DFT results

compound  space group  case  functional  remark  result
gallium zinc oxide (amorphous, 5 Ga per 1 Zn)  -  Ga atom (with a share of the trapped electrons; neighbours O at 1.86, 1.88 and 1.93 Å; nearest metal Ga at 2.45 Å; 1.53 Å from the defect) at an O vacancy (charge 0; the missing O was bonded to 3 Ga; nearest metals Ga at 1.5 Å, Ga at 1.9 Å, Ga at 2.5 Å, Ga at 3.1 Å and Ga at 3.5 Å)  r2SCAN  such values missed their lab check; a learned potential made the glass; the sign means little, as η is near 1  C_Q(⁷¹Ga) 16.9 MHz; asymmetry ηQ of the quadrupole coupling tensor 0.90
amorphous HfO2 surface bearing 6.7 OH groups per nm²  -  butyl(dimethylamino)dimethylsilane adsorbed, surface cell area 1.19 nm²  rev-vdW-DF2//r²SCAN+rVV10  not checked against measurements; crowded by its periodic images; one patch of a glass that a learned potential made  molecular ΔE_ads (negative for binding) -1.10 eV
beta-Si3N4  -  point defect Os(Si), spin state with total moment 1 μB for defect charge +1 and 0 μB for defect charge 0  HISS + one-dimensional multiphonon theory with HSE06 coupling  from an extrapolated curve; such values missed their lab check badly, and real capture can be far faster  hole capture cross-section σp at room temperature via direct multiphonon emission, defect charge q = 0 before capture 1e-21 cm²
single F-for-O substitution in an amorphous oxide with cation composition In:Ga:Zn = 1:1:2  -  in place of an O atom that was bonded to Zn at 1.92 and 1.95 Å and In at 2.11 Å, Fermi level at the bottom of the conduction band, with 1/2 F2 and 1/2 O2 as references  HSE06  a learned potential made the glass; not checked against measurements; one site in one model  charged-state formation energy (q = +1) -1.00 eV
amorphous TiO2 surface bearing 4.1 OH groups per nm²  -  reaction C6H11O* + H* → C6H12O at a full inhibitor layer of 3-hexyne (bound by hexyne + H* → C6H11*; 2.7 per nm²), surface cell area 1.46 nm²  transition-state theory on rev-vdW-DF2//r²SCAN+rVV10  r2SCAN+rVV10 missed its lab check on layers' densities and losses; one patch of a glass that a learned potential made  Arrhenius activation energy of the forward reaction at 250 °C 0.69 eV; log10 of the forward rate coefficient in s⁻¹ at 250 °C 6.4; log10 of the backward rate constant (s⁻¹) at 250 °C 13.0; Ea for desorption of the gaseous product (Arrhenius, 250 °C) 1.14 eV; log10 of the rate coefficient for desorption of the gaseous product in s⁻¹ at 250 °C 7.8
gas-phase reaction HCl + Si(OH)3(Si(OH)3) → SiH(OH)3 + SiCl(OH)3  -  second reactant: a molecular model of an oxygen vacancy, which is an Si-Si bond; surface modeled: silica  ωB97X-D3(BJ)  -  reaction entropy change ΔS at 298 K and a pressure of 1 bar 35.6 J/(mol K); ΔZPVE from reactants to products 4.6 kJ mol⁻¹
Hf-O hydrolysis step in acidic wet etching of HfO2 (modeled by the Hf(OH)3-OHf(OH)3 cluster) with aqueous H3O⁺  -  1 M etchant, +3 explicit H2O, hydrolytic cleavage  r²SCAN-D4/SMD//B3LYP-D4  this method missed its lab check; the metal has fewer neighbors than in many solids, so may react far more easily than its film; the metal may hold too few waters; ωB97M-V's barriers on metals are below measured ones; forms with a further bridge, which can be much lower, were left out  activation free energy at 25 °C (largest rise from the reactants or any earlier minimum) 61.1 kJ mol⁻¹; log10(k_Eyring/s⁻¹) per bond at 25 °C with 1 mol/L etchant 2.1
w-GaN:In with In at 16.7% of cation sites  -  (0001) film, biaxial strain ε = -2%, one Ga40In8N48 quasirandom cell, no domain walls  LDA  not checked against measurements  e33 0.68 C/m2; e31 -0.69 C/m2; e15 -0.45 C/m2; effective piezoelectric stress coefficient e31,f of a clamped film -0.88 C/m2
reaction CHC* → CH* + C* on Al/Sc-terminated Al3Sc(111) precovered with 13.8 Al per nm²  -  supercell area of 1.16 nm²  RPBE//rev-vdW-DF2  the barrier may be too high, as the path starts above the reactants' lowest state  activation energy from the adsorbed reactant 1.00 eV; activation barrier for the back reaction starting from separately adsorbed products 1.75 eV; transition-state destabilisation relative to the clean surface, both energies referenced to the gas (positive = less stable) -0.24 eV
gas-phase reaction MoH2(EtCp)2 → Mo(EtCp)2 + H2  -  -  rev-vdW-DF2//PBE0-D3(BJ)  not checked against measurements  molar enthalpy of reaction at 298 K 133.7 kJ mol⁻¹
InGaZnO4 in a low-density amorphous state at 5.53 g/cm³  -  O atom (bonded to 1 In, 1 Ga and 2 Zn at 1.84 to 2.28 Å), no defects, quench #8  r²SCAN with semicore states  such values missed their lab check; a learned potential made the glass  nuclear quadrupole coupling constant C_Q of ¹⁷O -2.74 MHz
reaction RuCp2* + O* → Ru(Cp)* + cyclo[CH(O)CHCHCHCH]* on Ru(10-15)  -  -  r²SCAN+rVV10//rev-vdW-DF2  this method puts whole depositions too far uphill  reaction energy for separately adsorbed reactants and products -0.34 eV
InAs (F-43m) at a substitutional Mg doping level of 5.6×10²⁰ cm⁻³ (In-site dopant fraction x = 3.12%)  -  neutral dopant repeated periodically, cell clamped at the dopant-free r2SCAN+rVV10 lattice, SO coupling ignored  HSE06 on r²SCAN geometries  not checked against measurements  doped-to-undoped band velocity ratio at the Fermi surface, corrected for supercell band folding 0.98; spectral weight of the unfolded band at the Fermi surface 99 %; magnesium admixture in the band at the Fermi energy 0.3 %; contribution of the replaced host atom to the band at the Fermi surface before doping 0.8 %
the gas-phase dissociative ionization e⁻ + Ir(CO)2(NO) → Ir(CO)2⁺ + NO + 2 e⁻  -  -  ωB97M-V//ωB97X-D3(BJ)  not checked against measurements; unsure, as CCSD(T) disagrees; a ground state's spin is unsure  thermochemical threshold Eth(0 K) 10.17 eV
benzotriazole adsorbed on amorphous SiO2 with 4.1 OH per nm²  -  coverage 0.69 per nm², intact  ωB97M-V//r²SCAN+rVV10  the same calculation in r2SCAN+rVV10 missed its lab check; one small patch, and a learned potential made the glass; the surface is metastable, as it has a lower form  adsorption energy, negative when adsorption is favourable -1.43 eV
non-crystalline Al3O3N  -  one H2 molecule, one amorphous cell, at its Al4N1O3 ring bottleneck, nearest atom 0.94 Å from the center in the gas-free matrix, minimum penetrant–matrix distance H–O 1.60 Å  rev-vdW-DF2 on r²SCAN+rVV10 geometries  not checked against measurements; a learned potential made the glass; bonds of the glass change; for the intact gas, which may also react with the glass  permeation barrier (highest point on the lowest-barrier path through the glass, relative to the free gas) 2.48 eV; migration energy Em (deepest site to the peak of the lowest-barrier path across the glass) 2.04 eV
180° ferroelectric domain wall lying in the (21-30) plane of wurtzite BeO  -  at +2% biaxial strain transverse to the polar axis, IDB* domain wall, kink-to-kink distance 2½ cells, step carried by the kinks already present  r²SCAN+rVV10  this method missed its lab check  expansion perpendicular to the domain wall 3 pm
clean Co(0001) compared with amorphous SiO2 with an OH density of 4.1 nm⁻²  -  initial uptake of MoCl5 after the inhibitor 3-hexyne (100 Pa; a layer with a one-molecule gap in each cell wherever it stays), 10 Pa precursor partial pressure  transition-state theory on optB88-vdW//r²SCAN+rVV10 (no better than guessing on published processes)  r2SCAN+rVV10 missed its lab check on sticking probabilities; first steps on ideal surfaces, not a film's selectivity; one patch of a glass that a learned potential made; the slab has a lower form; this approach missed its lab check on selectivity; uptake on Co(0001) may be too high; uptake on SiO2 may be too low  log10[uptake rate on Co(0001) / uptake rate on SiO2] at 250 °C 0.0; log10[uptake rate on Co(0001) / uptake rate on SiO2] at 400 °C -0.5
orthorhombic RhSi (102)  Pnma  outer planes as cut: Si/Rh/Si/Rh at depths of 0.0/0.1/0.4/0.9 Å, axes: 5.6 × 3.1 × 6.4 Å  RPBE//rev-vdW-DF2  not checked against measurements  specific surface energy 2.2 J/m²
diamond cubic Si  Fd-3m  Cu on Si's site, charge +1, spin 1, about C3v symmetry, nucleus: Si with 4 Si at 2.35 to 2.39 Å, 3.87 Å from the atom with the most spin, mean of 3 alike  r²SCAN on HSE06 geometries  the ground state is unsure  net spin within the atom's Voronoi cell 0.018 electrons
clean (110) surface of tungsten  -  F atom (bonded to 2 W of the surface) of reacted SF6 (split into FS (on W) and 5 × F (on W)), adsorbed at an areal density of 0.88/nm²  PBEsol ΔSCF on r²SCAN+rVV10 geometries  not checked against measurements; other products may be lower  BE(F 1s) + Φ(adsorbate-free surface) − BE(F 1s, F bonded to S in SF6 gas) -5.32 eV
atomic Zr adsorbed on Si-terminated ZrSi2(021) (axes c < a < b)  -  -  rev-vdW-DF2  -  net atoms-in-molecules (AIM) charge of the adsorbate 1.01 e; work function change upon adsorption at one adsorbate per 0.92 nm² -0.80 eV; highest harmonic vibrational frequency of the adsorbate 177 cm⁻¹
surface reaction CH3CH(CH3)CH3_ads → CH3CH(CH2)CH3_ads + H_ads on RhAl(110), Al/Rh termination  -  -  RPBE//rev-vdW-DF2  the reactant is unbound in this method, so this means little  activation energy from the adsorbed reactant 1.06 eV
an isolated pair of neutral V and Rh atoms  -  lowest electronic state found, classical scattering by the repulsive part of the potential, V striking Rh at rest, by laboratory energy  scalar-relativistic r²SCAN  not checked against measurements  nuclear stopping cross-section εn at an incident energy of 150 eV 241 eV Å²; nuclear stopping cross-section εn at an incident energy of 449 eV 470 eV Å²; nuclear stopping cross-section εn at an incident energy of 1495 eV 897 eV Å²; nuclear stopping cross-section εn at an incident energy of 4485 eV 1400 eV Å²